Calculated properties

Crystal  System  Theory  Remark  Result
AlMe3 adsorbed on fluorinated anatase TiO2(101), with 5.2 terminal F and 5.2 bridging F per nm²  0.86 intact molecules per nm²  RPBE-D3//r2SCAN+rVV10  not checked against measurements; its spin isn't that in which it was relaxed; the gap nearly closes, so it's sensitive to the cell and method; at best metastable, as a reacted form is lower in r2SCAN+rVV10  adsorption energy with respect to half a free trimethylaluminum dimer -0.27 eV
Al impurity replacing Hf at the 180° DW on (010) in the polar o-phase (Pca2_1) of HfO₂  defect of charge -1 at (0, 0, 0) in paraelectric parent coordinates, one per 53 Å² of wall, tetragonal pattern unreversed, polar layers unshifted, oxygen staying within its cation tetrahedron as the wall advances  r2SCAN+rVV10  not checked against measurements; the wall slides freely from some places; uncorrected for its images' field, which can attract the wall  ΔE_barrier for the DW to pass the defect, overall, easier direction 0.559 eV; highest overall energy barrier for domain-wall motion past the defect in the harder direction 0.560 eV
fluorinated silicate glass (SiOF) containing 7 at.% F (Si₃₆F₈O₆₈ cell)  reaction Si-F + HF → Si-F + HF of one molecule with one Si-F bond, one representative bond, length 1.59 Å, reacting Si center with 1 F and 3 O neighbors, departing F with 1 Si  r2SCAN+rVV10  barely checked against measurements; the glass is a bond-switching model; probably about 0.2 eV too low, to judge by coupled cluster on molecules  E(TS) − E(free molecule) − E(empty glass) 1.12 eV; E_act with respect to the molecule's most favorable state next to the bond 1.62 eV
fluorinated bixbyite In2O3(111), with 3.4 F per nm²  reaction In(OCH3)3* → In vacancy + In(OCH3)3(g) at a top In atom (originally bonded to 3 O and 3 F), 1.78 nm² cell  ωB97M-V//r2SCAN+rVV10  not checked against measurements  desorption energy of the volatile etch product 7.48 eV
α-cristobalite SiO2(101) with 4.9 single silanols per nm²  Hf atom (bonded to 4 F, and to 2 O of the surface) of intact adsorbed HfF4, coverage 0.61 per nm²  PBEsol ΔSCF on r2SCAN+rVV10 geometries  its lab check passed, but had no case like this; its calibration, in a metal, may not carry over; less sure for a transition metal in a compound  Hf 4f7/2 XPS binding energy referred to the vacuum level of the surface before adsorption and calibrated to a single measured peak 23.22 eV
the reaction SiH(CH3)3* → SiH(CH3)2* + CH3* on Ru(0001) precovered with 11.8 Si per nm²  1.02 nm² cell  optB88-vdW//rev-vdW-DF2  the same calculation in rev-vdW-DF2 missed its lab check on clean surfaces' barriers; the barrier may be too high, as the path starts above the reactants' lowest state; counts from the reactant's rearranged layer; the top may be too high, as its layer is in a higher form than the reactant's; the clean surface's value is doubtful; it binds differently on the clean surface  transition-state energy relative to that on the clean surface, both referenced to the gas phase 0.43 eV
MeNH2 adsorbed on Si(111), with one H on each top Si atom  0.87 intact molecules per nm²  RPA+rSE@PBEsol//r2SCAN+rVV10  not checked against measurements  adsorption energy (negative if bound) -0.23 eV
YF₃(010) slab  reaction Y(OCH3)2* + F* + Si(CH3)3(OCH3)(g) → Y(OCH3)3* + SiF(CH3)3(g) at a top Y atom (originally bonded to 8 F), 1.66 nm² supercell  ωB97M-V//r2SCAN+rVV10  not checked against measurements; a state may be metastable  ΔE of ligand uptake 0.36 eV
gaseous ZnCl(iPr-amd)  name: chloro(N,N'-diisopropylacetamidinato)zinc  r2SCAN-D4//ωB97X-D3(BJ)  not checked against measurements  ionization energy without geometry relaxation 7.58 eV; adiabatic ionization energy (AIE) 7.37 eV; adiabatic electron affinity EA_ad 0.28 eV; vertical photodetachment energy of the anion 1.53 eV
substrate-free ZrO₂ film 5 cation layers thick, cut parallel to the (-111) plane of the monoclinic P21/c crystal  lattice relaxed parallel to the surface, original as-cut areas, both faces bare  one-shot HSE06 on r2SCAN+rVV10 orbitals and geometries  this method missed its lab check; the k-mesh can miss a band edge  bulk-referenced ionization potential (average of the two surfaces) 7.89 eV
amorphous InGaZnO4 (cooled at 3 K/ps)  O atom (neighbours Ga at 1.89 Å (which has 5 O), In at 2.17 Å (6 O), In at 2.24 Å (6 O), In at 2.36 Å (6 O)), defect-free, quenched sample 4, 1 eV broadening, energy scale calibrated to ZnO's measured peak  r2SCAN with a full core hole  such values missed their lab check; a learned potential made the glass  photon energy at which the O K-edge absorption cross section first reaches 0.25 Mb 532.06 eV; O K-edge XAS intensity-weighted average energy (IWAE, 528–548 eV) 538.26 eV; 1st peak energy in O K-XANES (of 2 peaks) 533.5 eV; position of the 2nd of 2 oxygen K-edge absorption peaks 538.7 eV
WSi₂(s) formation via WCl₆(g) + 5/3 Si₃H₈(g) → WSi₂(s) + 3 SiCl₂(g) + 20/3 H₂(g)  -  r2SCAN+rVV10//rev-vdW-DF2  this method missed its lab check, putting depositions too far uphill  reaction energy without zero-point or thermal corrections -0.26 eV; thermodynamic driving force as ΔG of reaction at 200 °C, each gas at 1 bar -4.69 eV; thermodynamic driving force as ΔG of reaction at 300 °C, each gas at 1 bar -5.52 eV; thermodynamic driving force as ΔG of reaction at 400 °C, each gas at 1 bar -6.35 eV
a-Ga-Zn-O (cation ratio Ga:Zn = 1:1)  O atom (bonded to 2 Ga and 2 Zn; to 1 Ga and 2 Zn without the defect; 3.69 Å from the defect) at an O vacancy (charge +2; the missing O was bonded to 1 Ga and 2 Zn; nearest metals Ga at 1.8 Å, Zn at 2.1 Å, Zn at 2.2 Å, Ga at 3.2 Å and Zn at 3.5 Å)  LAK on r2SCAN geometries  such values missed their lab check; a learned potential made the glass  C_Q(¹⁷O) -3.70 MHz
the aqueous cleavage of the Sn-N bond of Sn(OH)3-NHSn(OH)3 (a cluster model of the oxidised surface of a nitride of Sn) by F⁻  3 further explicit waters, etchant at 1 mol/L, a path on which the metal first binds the new group  ωB97M-V/SMD//B3LYP-D4  this method missed its lab check; the metal has fewer neighbors than in many solids, so may react far more easily than its film; the metal may hold too few waters; ωB97M-V's barriers on metals are below measured ones; forms with a further bridge, which can be much lower, were left out  gas-phase electronic term ΔE‡_gas of the Gibbs energy of activation at 25 °C 61.8 kJ mol⁻¹; continuum solvation correction ΔΔG_solv to the free-energy barrier at 25 °C 8.9 kJ mol⁻¹; zero-point component ΔE_ZPE of the Gibbs activation energy at 25 °C 0.9 kJ mol⁻¹; thermal enthalpy component of the free energy barrier at 25 °C -1.1 kJ mol⁻¹; ΔG‡ − ΔH‡ at 25 °C (entropic term, −TΔS‡) 1.3 kJ mol⁻¹
uncovered (111) face of rhodium  C atom (in CO; bonded to O, and to 3 Rh of the surface; one of 2 alike) of reacted W(CO)6 (split into C4O4W (on Rh) and 2 × CO (on Rh)), at a coverage of 1.01/nm²  PBEsol ΔSCF on r2SCAN+rVV10 geometries  its lab check passed, but had no case like this; other products may be lower  BE(C 1s) relative to the Fermi edge with single-line experimental calibration 285.39 eV
zinc- and zirconium-codoped wurtzite AlN, with 16.7% and 16.7% of cation sites occupied, respectively  film orientation (0001), +1% biaxial strain, single quasi-random Al₃₂Zn₈Zr₈N₄₈ supercell, mono-domain  r2SCAN+rVV10  this method missed its lab check  effective d33 of a film clamped by its substrate, along the film normal 9.74 pm/V